Computed values

Pt$_7$In in Fm$\bar{3}$m
functional: DFT-PBEsol
remark: doubtful
density of states within about 0.2 eV of the Fermi energy: 1.105 states/eV per atom

TaPt$_2$S$_3$Se$_3$ in Cm, +3.6% biaxial strain in the (100) plane
functional: vdW-DF-cx
density of states within about 0.2 eV of the Fermi energy: 0.523 states/eV per atom

Cd$_2$LuPt in Cmcm
functional: r2SCAN+SOC
density of states within about 0.2 eV of the Fermi energy: 0.413 states/eV per atom

Hf$_5$Te$_4$ in I4/m, +4.5% shear strain between [001] and [100]
functional: DFT (LDA)
density of states within about 0.2 eV of the Fermi energy: 0.559 states/eV per atom

Mn$_2$CoS$_2$O$_4$ in Cm, -0.8% uniaxial strain along [010]
functional: r2SCAN+rVV10
density of states within about 0.2 eV of the Fermi energy: 0.262 states/eV per atom
spin polarisation in the vicinity of the Fermi level: -43.88 %
maximum site-projected spin moment: 2.725 μB
E$_{strain}$: 0.448 meV per atom
stress along the uniaxial loading direction (positive for tension): -1.565 GPa

LuFeNS in P4/mmm
functional: LDA+U
remark: not the ground state
density of states within about 0.2 eV of the Fermi energy: 0.583 states/eV per atom
mean Fermi speed: 2.195 10⁵ m/s
spin polarisation in the vicinity of the Fermi level: -97.22 %
maximum site-projected spin moment: 3.550 μB

Zr2Si in I4/mcm
functional: DFT (LDA)
density of states within about 0.2 eV of the Fermi energy: 0.519 states/eV per atom

Zr2AuGa3 in R-3m
functional: mBEEF
density of states within about 0.2 eV of the Fermi energy: 0.508 states/eV per atom

rhombohedral perovskite LaCuO$_3$, +1% biaxial strain in the (0001) plane, other dimensions held
functional: AM05
density of states within about 0.2 eV of the Fermi energy: 0.292 states/eV per atom

rutile-type TaO$_2$, -2.4% biaxial strain in the (110) plane
functional: optB88-vdW
density of states within about 0.2 eV of the Fermi energy: 0.347 states/eV per atom

Ti$_4$NiAg in P4/mmm, +2% biaxial strain in the (110) plane, other dimensions held
functional: DFT (LDA)
density of states within about 0.2 eV of the Fermi energy: 0.763 states/eV per atom

FeCoSi in P6$_3$/mmc
functional: TM
density of states within about 0.2 eV of the Fermi energy: 0.922 states/eV per atom
spin polarisation in the vicinity of the Fermi level: -40.66 %
maximum site-projected spin moment: 2.162 μB